DFT-r2SCAN gives TbCo4B (space group P6/mmm) a plasma frequency ω$_{p}$ of 3.23 eV, a root mean square (RMS) electron velocity on the Fermi surface of 3.03 ×10⁵ m/s, a ρ·λ of 16.9 ×10⁻¹⁶ Ω m², a smallest intraband plasma frequency of 2.80 eV, a ħω_p (max) of 3.95 eV and a ρλ product along the best axis of 15.0 ×10⁻¹⁶ Ω m².

r2SCAN+rVV10 gives calcium amidoborane (CaB$_{2}$N$_{2}$H$_{10}$) (space group C2, #5) a modulus of rigidity of 9.2 GPa, an E of 24.2 GPa, a negative ratio of transverse to axial strain of 0.31, a ρ of 1.38 g/cm^3, a K of 21.4 GPa and a universal anisotropy index A^U of 2.8.